First-principles data

We ran DFT-r2SCAN on an O atom (bonded to 2 Ga and 1 Zn; 2.67 Å from the defect) at an O vacancy holding one H (charge -1; as H on metal; the missing O was bonded to 1 Ga and 2 Zn; nearest metals Zn at 1.9 Å, Ga at 2.0 Å, Zn at 2.1 Å, Ga at 2.6 Å and Zn at 2.9 Å) in InGaZnO$_4$ in the amorphous state (remark: not checked against measurements; a learned potential made the glass; metals trap two of the electrons, and in HSE06 such forms are almost never as stable as charge +1; includes a lasting rearrangement of the glass; without the cell's charged background, about 0.2 eV higher per unit of positive charge; with the core hole its sign may differ) and found that its ΔE$_B$(O 1s, initial state) with respect to the pristine-film O average is 0.31 eV and its initial-state ΔBE(O 1s) vs. the same atom without the defect is -0.06 eV.